Computed values

Task: estimate the r²SCAN result for Sc<sub>8</sub>Au<sub>6</sub>InSn [C2/m, #12].
Answer: atomic volume 20.3 Å³ per atom

Task: estimate the GGA-PBEsol result for the (11-20) surface of CrCdO6I [P312] (10.2 Å film) (remark: not the ground state).
Answer: CBM depth below vacuum 5.12 eV

Task: estimate the LDA result for a neutral Mg vacancy in MgHfAl<sub>2</sub> [P4/mmm, #123] (supercell size: 32 atoms).
Answer: electronic DOS in a window of about ±0.4 eV centered on the Fermi energy 0.344 states/eV per atom

Q: What does HSE06 give for Sn substituting for Al in CaAuAl [P4/nmm, #129] (1 in every 8 substituted)?
A: The electronic DOS in a window of about ±0.4 eV centered on the Fermi energy is 0.359 states/eV per atom.

Q: What does r²SCAN give for Zn substituting for Cu in HCuOF [P21/c] (1 in 8)?
A: The substitution energy is -1.96 eV.

Task: estimate the PET-OMat-S+D3(BJ) (machine-learned potential) result for Ni substituting for Cu in CuAu-ordered copper aluminum diselenide (1 in every 8 substituted).
Answer: substitution energy 0.21 eV

Q: What does r²SCAN give for a neutral Zn vacancy (site 4 of 4) in HgZn<sub>2</sub>Te<sub>3</sub> [Pm, #6] (supercell size: 24 atoms)?
A: The mean radial displacement of the defect's first coordination shell (positive outward) is -0.124 Å and the maximum change in position of a host atom is 0.272 Å.

Q: What does SevenNet-l3i5 (machine-learned potential) give for ZnBi2O4 [C2/m]?
A: The isotropic shear modulus μ (Hill approximation) is 23.89 GPa, the Young's modulus E in the Hill approximation is 61.44 GPa, the Poisson's ratio from the Hill-averaged bulk and shear moduli is 0.286, the polycrystalline P-wave velocity is 3.105 km s⁻¹, the shear sound speed (polycrystalline) is 1.700 km s⁻¹ and the Debye temperature derived from elastic moduli is 225.4 K.

Q: What does PET-OMat-S (machine-learned potential) give for Mn<sub>2</sub>FePtNi<sub>2</sub> [P4mm, #99]?
A: The ΔE<sub>f</sub> is -0.11 eV/atom.

Q: What does r²SCAN give for Pd substituting for Co in TiCoNiAl [F-43m, #216] (1 in every 8 substituted)?
A: The substitution energy is -0.40 eV.

Task: estimate the sX-LDA result for a (101) slab of Rb<sub>2</sub>OsO<sub>4</sub> [I-42m, #121] (film 5.1 angstroms in thickness).
Answer: ionization potential 4.66 eV

Q: What does PBEsol+D3 give for a (001) slab of mercury selenide [Pmmn, #59] (film 6.4 angstroms in thickness)?
A: The CBM depth below vacuum is 4.46 eV.

Q: What does GGA-PBEsol give for a (110) slab of MgHfPt<sub>2</sub>Sb<sub>2</sub> [I-42d, #122] (film 6.7 angstroms in thickness)?
A: The surface energy is 1.37 J/m2.

Q: What does r²SCAN give for a neutral C vacancy (site 3 of 3) in ordered Zr<sub>0.4</sub>Ti<sub>0.6</sub>C [R-3m, #166] (supercell size: 40 atoms)?
A: The mean radial displacement of the defect's first coordination shell (positive outward) is 0.099 Å and the maximum change in position of a host atom is 0.099 Å.

Task: estimate the r2SCAN+D3(BJ) result for Ag<sub>4</sub>CuIn [P4/mmm, #123].
Answer: ΔE<sub>f</sub> 0.05 eV/atom

Task: estimate the optB86b-vdW result for a (100) slab of Hf<sub>2</sub>In<sub>5</sub> [P4/mbm, #127] (film 15.3 angstroms in thickness) (remark: doubtful: it includes the strain energy of another functional's geometry).
Answer: surface energy 1.39 J/m2

Task: estimate the HSE06 result for a (001) slab of ZrTiSi [I4/mmm, #139] (film 7.3 angstroms in thickness).
Answer: work function φ 3.19 eV

Task: estimate the HSE06 result for NaLi<sub>2</sub>AcP<sub>2</sub> [P-3m1, #164] (remark: doubtful: differences from other cells or methods may come from unequal k-meshes, smearings or other settings).
Answer: calculated largest spacing between adjacent energy levels near the Fermi level 1.472 eV

Q: What does MACE-MPA-0 (machine-learned potential) give for Hf<sub>4</sub>Pd<sub>2</sub>Ag<sub>5</sub>Au [I4mm, #107]?
A: The isotropic shear modulus μ (Hill approximation) is 29.77 GPa, the Young's modulus E in the Hill approximation is 83.40 GPa, the Γ-point frequency of the computational cell's topmost phonon branch is 165.7 1/cm, the energy relative to the composition-weighted average of Hf<sub>2</sub>PdAu<sub>3</sub> and Hf<sub>2</sub>PdAg<sub>3</sub> in their P4mm forms is -3.534 meV atom⁻¹, the Poisson's ratio from the Hill-averaged bulk and shear moduli is 0.401 and the polycrystalline P-wave velocity is 3.780 km s⁻¹.

Q: What does r2SCAN+SOC give for a neutral Bi vacancy in Ba<sub>5</sub>Sn<sub>2</sub>Bi [I4/mcm, #140] (supercell size: 32 atoms)?
A: The electronic DOS in a window of about ±0.4 eV centered on the Fermi energy is 0.557 states/eV per atom.

Q: What does HSE06 give for SrCaTi<sub>2</sub>O<sub>6</sub> [I-42m, #121]?
A: The calculated lowest direct band-gap energy E<sub>dir</sub> is 3.667 eV.

Task: estimate the SOGGA11 result for Li substituting for Zn in ZrTiZn4 [F-43m] (1 in 16) (remark: doubtful: it includes the strain energy of another functional's geometry).
Answer: substitution energy -0.08 eV

Q: What does MS0 give for Hf<sub>4</sub>Pt<sub>3</sub>Au [Pm, #6]?
A: The electronic DOS in a window of about ±0.4 eV centered on the Fermi energy is 0.609 states/eV per atom.

Q: What does r²SCAN give for a neutral Si-on-Rh antisite (next to 6 Rh, 2 Si and 4 Ti) in Ti<sub>2</sub>Rh<sub>5</sub>Si [Pbam, #55] (supercell size: 32 atoms)?
A: The electronic DOS in a window of about ±0.4 eV centered on the Fermi energy is 0.367 states/eV per atom.